First-principles data

Compound & Symmetry & System & Functional & Remark & Result \\
\hline
B1 Mg2 (101̄1) & #160 & terminated by B over B & r2SCAN & - & work function Φ 4.0 eV \\
N4 Ti3 V1 & #221 & single arsenic impurity atom & r2SCAN & it replaces N; with a chemical potential of -2.14 eV for the replaced atom & dissolution energy from the elemental solute 3.75 eV \\
MgZn7O8 & P3m1 & Zn on Mg's site, in the growth that favours it most & r2SCAN with HSE06 band edges & - & ΔEf(q = 0) with the Fermi energy at the VBM -0.10 eV \\
anorpiment (arsenic trisulfide) & #2 & (010) surface, terminated by S over S and As & r2SCAN+rVV10 & - & mean in-plane tensile surface stress -0.2 N/m \\
InGaZnO₄ (IGZO) & #10 & Hᵢ center, ordered mixed crystal & HSE06 & shallow levels aren't counted & most favorable charge state for all EF from VBM to CBM 1 e \\
ilmenite-type LiNbO3 & R-3 & self-trapped hole & r2SCAN & - & polaron binding energy 0.77 eV; Et − Ev 2.18 eV; distortion energy E_dist 1.41 eV; hopping barrier 0.23 eV \\
Cu(C₄H₄N₂)(SCN) & #4 & v_{H} center, site 2a: 0.38 0.57 0.39 & r2SCAN+rVV10 with HSE06 band edges & - & number of unpaired electrons per defect of charge 0 1; number of unpaired electrons per defect of charge -1 0.00 \\
Bi2 Dy1 I1 O4 & #123 & v_{Dy} center, at the chemical potential limit most favorable to the defect & r2SCAN with HSE06 band edges & - & ΔHf (EF = E_VBM + Eg/2) 4.12 eV \\